- Y2Mo2O7 pyrochlore: TASK magnetic moment 0.36 μ_B/atom
- BaCrS2 (P4/nmm, #129), spins 90° spiral: hybrid DFT (HSE06) magnetic moment 0.00 μ_B/atom
- RuFeP2 (P2_1/m, #11), -0.5% biaxial strain in the (001) plane: r2SCAN-L magnetic moment 0.09 μ_B/atom
- NbV2Se4Te2 (P3m1, #156): HSE06+D3(BJ) magnetic moment 0.35 μ_B/atom
- rutile VO2, +3% uniaxial strain along [110]: DFT (PBEsol) magnetic moment 0.32 μ_B/atom
- Ba2NiN2 (I4/mmm, #139): DFT (PBEsol) magnetic moment 0.38 μ_B/atom
- CoCuO4 (I41md), at 8 GPa: hybrid DFT (HSE06) magnetic moment 0.33 μ_B/atom
- BaVAs2O8 (C2/m, #12): AM05 magnetic moment 0.08 μ_B/atom